First-principles data

Sr2Pt4Ga3P in P-4m2 was studied in r2SCAN, where its field gradient Vzz (Sr) equals -0.80 ×10²¹ V/m², its field gradient's asymmetry (Sr) equals 0.89, its quadrupole coupling size (Sr) equals 5.90 MHz, its highest NQR line (Sr) equals 0.918 MHz, its field gradient Vzz (P) equals -3.06 ×10²¹ V/m² and its field gradient's asymmetry (P) equals 0.00.

La2CoCuAu in Cmcm was studied in r2SCAN, where its net moment equals 0.21 μB/atom.

Within r2SCAN, CaNbRu2 in P4/mmm is found to have a mean interband ε2 from 800 to 2500 nm of 25.

NaUO(PO4) in C2/c was studied in r2SCAN+U, where its volume equals 14.7 Å³/atom.

Ag2ZnGa6 in C2/m was studied in r2SCAN, where its plasma frequency equals 6.16 eV, its rms Fermi velocity equals 10.3 ×10⁵ m/s, its resistivity times mean free path equals 14.2 ×10⁻¹⁶ Ω m², its lowest plasma frequency equals 5.14 eV, its highest plasma frequency equals 7.63 eV and its resistivity times mean free path along best axis equals 9.89 ×10⁻¹⁶ Ω m².

Y4Pd5Pt in C2/m was studied in r2SCAN, where its interband ε2 (0.5 eV) equals 72, its interband ε2 (0.75 eV) equals 43, its interband ε2 (1 eV) equals 36, its interband ε2 (1.25 eV) equals 26, its interband ε2 (1.5 eV) equals 20 and its interband ε2 (2 eV) equals 14.

Within r2SCAN+rVV10, C15H12N4 in P-1 is found to have an energy of formation of 0.06 eV/atom.

K2BaPuF8 in I-4m2 was studied in r2SCAN+U, where its net moment equals 0.33 μB/atom.

Within HSE06, RbEuZnS3 in Cmcm is found to have a calculated least direct gap of 1.34 eV.

Ba2SnO2Se2 in I4/mmm was studied in r2SCAN, where its mean Bader charge (Ba) equals 1.49 e, its mean Bader charge (Sn) equals 1.98 e, its mean Bader charge (O) equals -1.37 e and its mean Bader charge (Se) equals -1.11 e.

Within r2SCAN, SrCa4Rh in Immm is found to have a plasma frequency of 3.11 eV, a rms Fermi velocity of 4.31 ×10⁵ m/s, a resistivity times mean free path of 22.8 ×10⁻¹⁶ Ω m², a lowest plasma frequency of 2.70 eV, a highest plasma frequency of 3.72 eV and a resistivity times mean free path along best axis of 16.8 ×10⁻¹⁶ Ω m².

Within r2SCAN+rVV10, zinc gallium telluride in I-42m is found to have an electron mass (in the ab plane) of 0.30 m_e and an electron mass (along c) of 0.23 m_e.

Cu(NH3)2CO3 in P2_1/c was studied in r2SCAN+rVV10, where its elastic constant (C44) equals 17.3 GPa, its elastic constant (C55) equals 16.4 GPa, its elastic constant (C66) equals 16.6 GPa, its elastic constant (C15) equals -6.8 GPa, its elastic constant (C25) equals -5.9 GPa and its elastic constant (C35) equals -1.8 GPa.

NaMn(SeO4)2 in C2/m was studied in r2SCAN, where its field gradient Vzz (Na) equals -1.05 ×10²¹ V/m², its field gradient's asymmetry (Na) equals 0.45, its quadrupole coupling size (Na) equals 2.63 MHz, its highest NQR line (Na) equals 1.36 MHz, its field gradient Vzz (Mn) equals 5.94 ×10²¹ V/m² and its field gradient's asymmetry (Mn) equals 0.11.

Within r2SCAN, Hf2FeCoIr2Ga2 in P-4m2 is found to have a nearest neighbours (Fe–Ga) of 2.68 Å, a nearest neighbours (Hf–Co) of 2.68 Å, a nearest neighbours (Hf–Fe) of 2.68 Å, a nearest neighbours (Hf–Ir) of 2.68 Å and a nearest neighbours (Ir–Ga) of 2.68 Å.

CaPt(BO3)2 in R-3 was studied in r2SCAN, where its electron mass (in the ab plane) equals 2.4 m_e and its electron mass (along c) equals 3.5 m_e.

ordered Rb2.5Na0.5As in P6_3/mmc was studied in HSE06, where its calculated band gap equals 0.41 eV.

LaYSn in I4/mmm was studied in r2SCAN, where its site moments (La) equals 0.26 μB, its site moments (Y) equals 0.23 μB and its site moments (Sn) equals -0.06 μB.

VAl8 in I4/mmm was studied in r2SCAN, where its calculated band gap equals 0.00 eV.

Within r2SCAN+rVV10, Cs4SrGe3Se9 in R3 is found to have an electrons per atom (filled shells, Cs 5p) of 6.0, a band centre from the valence band top (filled shells, Cs 5p) of -7.82 eV, an electrons per atom (filled shells, Ge 4s) of 1.3, a band centre from the valence band top (filled shells, Ge 4s) of -9.07 eV, an electrons per atom (filled shells, Ge 4p) of 2.3 and an electrons per atom (filled shells, Se 4p) of 4.8.

Within r2SCAN+rVV10 shifted to the HSE06 gap, K5LiO2S in P4/mmm is found to have a refractive index at 589 nm (across c) of 1.76 and a refractive index at 589 nm (along c) of 1.74.

Within r2SCAN+rVV10 shifted to the HSE06 gap, (N2H6)(AsF3)F2 in Ama2 is found to have a refractive index at 589 nm (along a) of 1.57, a refractive index at 589 nm (along b) of 1.57 and a refractive index at 589 nm (along c) of 1.52.

Within r2SCAN, Hf2RhIn in P4/mmm is found to have a volume of 19.3 Å³/atom.

Cu2FeGa in P4/mmm was studied in r2SCAN (remark: metallic, and in good metals electrons carry most of the heat), where its bulk over shear modulus equals 2.24, its longitudinal sound speed equals 5.19 km/s, its transverse sound speed equals 2.75 km/s, its mean sound speed equals 3.07 km/s, its Debye temperature equals 397 K and its minimum lattice thermal conductivity equals 1.1 W/(m K).

MgIn3Sn4 in P4/mmm was studied in r2SCAN (remark: elastically unstable), where its density equals 6.73 g/cm³.

Tl3ReClF6 in P4/mbm was studied in r2SCAN shifted to the HSE06 gap, where its onset of direct absorption at 1 per μm equals 4.27 eV, its calculated onset above band gap equals 0.75 eV, its onset of direct absorption at 10 per μm equals 5.71 eV, its direct absorption at 589 nm equals 0.00 per μm and its efficiency of an ideal solar cell 0.5 μm thick by direct absorption equals 0.1 %.

The 99Ru Mössbauer spectrum of Y2MgRu2 in P4/mbm was studied in r2SCAN, where its isomer shift against Ru metal (Ru) equals 0.00 mm/s, its quadrupole coupling (Ru) equals 0.44 mm/s, its field gradient Vzz (Ru) equals 5.62 ×10²¹ V/m² and its field gradient's asymmetry (Ru) equals 0.93.

BiNiPoO6 in P-31c was studied in HSE06, where its sizes of the largest moments within atomic spheres (Ni) equals 1.67 μB.

Within r2SCAN shifted to the HSE06 gap, K3NpO4 in P2/c is found to have a refractive index at 589 nm (at 9° from a) of 1.74, a refractive index at 589 nm (along b) of 1.86 and a refractive index at 589 nm (nearly perpendicular to the ab plane) of 1.89.

Within r2SCAN+rVV10, Y6As3TeSe2 in C2/m is found to have a colour CIELAB (L*) of 52, a colour CIELAB (a*) of -5, a colour CIELAB (b*) of -12 and a colour CIELAB (C*) of 13.

MgBeGeO4 in I-4 was studied in HSE06, where its calculated least direct gap equals 5.95 eV and its calculated band gap with spin-orbit coupling equals 5.83 eV.

CaNiGe in C2/m was studied in HSE06, where its calculated band gap equals 0.00 eV.